## Au2SnTe4Zn (I-4, no. 82), keeping the Au2ZnGeTe4 lattice
r2SCAN results
average nearest-neighbor distance: 2.647 Å
average distance from the Sn site to its 4 nearest neighbors: 2.772 Å

## CdCu3Rh2 (Cmmm, no. 65), keeping the Rh2CdZn3 lattice
r2SCAN results
average nearest-neighbor distance: 2.627 Å
average distance from the Cu site to its 12 nearest neighbors: 2.745 Å